DFT results

## hydroxylated anatase TiO2 (001) surface, 4.7 terminal OH nm⁻², etch step *Ti + *OH + HCl(g) → *Ti-Cl + H2O(g) (HCl turning OH into H2O), surface area of 1.28 nm² per cell
r2SCAN+rVV10 results
bond distance of the new Ti–Cl bond in the final state: 2.28 Å